Computed values

crystal	space group	system	method	remark	result
diamond (carbon)	-	Cr_C, charge -1, 1 unpaired electron, no free-carrier scattering, 1e20 defects/cm³	HSE06 (partly with r2SCAN force constants) + T-matrix and Boltzmann transport	the same calculation in r2SCAN missed its lab check on dopants that give free carriers; leaves out scattering by the defect's spin or reorientation; rough, as its electronic state depends on the k-points	mean phonon-defect scattering rate from the mass change alone (4 THz) 0.55 ns⁻¹; mean phonon-defect scattering rate from the mass change alone (6 THz) 3.9 ns⁻¹; mean phonon-defect scattering rate from the mass change alone (8 THz) 22 ns⁻¹; mean phonon-defect scattering rate from the mass change alone (12 THz) 350 ns⁻¹; mean phonon-defect scattering rate from the mass change alone (16 THz) 100 ns⁻¹; mean phonon-defect scattering rate from the mass change alone (24 THz) 73 ns⁻¹
IGZO	R3m	Mg_Ga, ordered model, charge -1, no free-carrier scattering, 1e20 defects/cm³	r2SCAN + T-matrix and Boltzmann transport	this method missed its lab check on dopants that give free carriers; the real, disordered material conducts heat much less well	mean phonon-defect scattering rate from the mass change alone (1.5 THz) 0.21 ns⁻¹; mean phonon-defect scattering rate from the mass change alone (4 THz) 2.7 ns⁻¹
zinc-blende ZnSe	F-43m	B on Se's site, charge -1, 2 unpaired electrons, no free-carrier scattering, 1e20 defects/cm³	HSE06 (partly with r2SCAN force constants) + T-matrix and Boltzmann transport	the same calculation in r2SCAN missed its lab check on dopants that give free carriers; leaves out scattering by the defect's spin or reorientation; from a small supercell, whose images affect the defect strongly	mean phonon-defect scattering rate from the mass change alone (0.5 THz) 0.019 ns⁻¹; mean phonon-defect scattering rate from the mass change alone (1 THz) 0.33 ns⁻¹; mean phonon-defect scattering rate from the mass change alone (1.5 THz) 1.8 ns⁻¹; mean phonon-defect scattering rate from the mass change alone (2 THz) 8.1 ns⁻¹; mean phonon-defect scattering rate from the mass change alone (3 THz) 28 ns⁻¹
4H-carborundum	-	Zn_Si, 4H polytype, hexagonal (h) Si site, charge -1, 1 unpaired electron, no free-carrier scattering, 1e20 defects/cm³	r2SCAN + T-matrix and Boltzmann transport	this method missed its lab check on dopants that give free carriers; leaves out scattering by the defect's spin or reorientation; rough, as its electronic state depends on the k-points	mean phonon-defect scattering rate from the mass change alone (2 THz) 0.14 ns⁻¹; mean phonon-defect scattering rate from the mass change alone (3 THz) 0.85 ns⁻¹; mean phonon-defect scattering rate from the mass change alone (4 THz) 3.6 ns⁻¹; mean phonon-defect scattering rate from the mass change alone (6 THz) 56 ns⁻¹; mean phonon-defect scattering rate from the mass change alone (8 THz) 130 ns⁻¹; mean phonon-defect scattering rate from the mass change alone (12 THz) 53 ns⁻¹
β-trisilicon tetranitride	-	Sr_Si, charge -2, Sr relaxed off the site, like an interstitial beside a vacancy, no free-carrier scattering, 1e20 defects/cm³	PBEsol (partly with r2SCAN force constants) + T-matrix and Boltzmann transport	the same calculation in r2SCAN missed its lab check on dopants that give free carriers; this method makes the pure crystal's conductivity far too high	mean phonon-defect scattering rate from the mass change alone (2 THz) 0.86 ns⁻¹; mean phonon-defect scattering rate from the mass change alone (3 THz) 6.7 ns⁻¹; mean phonon-defect scattering rate from the mass change alone (4 THz) 23 ns⁻¹; mean phonon-defect scattering rate from the mass change alone (6 THz) 130 ns⁻¹; mean phonon-defect scattering rate from the mass change alone (8 THz) 74 ns⁻¹; mean phonon-defect scattering rate from the mass change alone (12 THz) 54 ns⁻¹